DFT results

La2Pd4Cu3 [Cmce] was studied in r2SCAN, where its number of electrons in occupied 5d states per La atom equals 2.2, its occupied La 5d band centre relative to E_F equals -2.92 eV, its number of electrons in occupied 4f states per La atom equals 0.2, its occupied La 4f band centre relative to E_F equals -2.51 eV, its number of electrons in occupied 4d states per Pd atom equals 9.3 and its occupied Pd 4d band centre relative to E_F equals -3.20 eV. Y3Co2Ge4 [C2/m] was studied in r2SCAN, where its heat of formation equals -0.7 eV/atom. Within r2SCAN+rVV10, C15H10F2N2O5 [Pc] is found to have a density-of-states mass of conduction electrons of 4.4 m0, an effective density of states in the conduction band at 300 K of 2.3e+20 per cm³, an energy separation to the next conduction band of 0.00 eV, an effective mass of a hole (m*_h) of 14 m0, a m_dh* of 8.0 m0 and a valence-band effective DOS at 300 K of 5.6e+20 per cm³. Within r2SCAN, LaHPo [P-6m2] is found to have a m_e* in the ab plane of 0.24 m0 and an effective mass of electrons along the crystallographic c axis of 0.77 m0.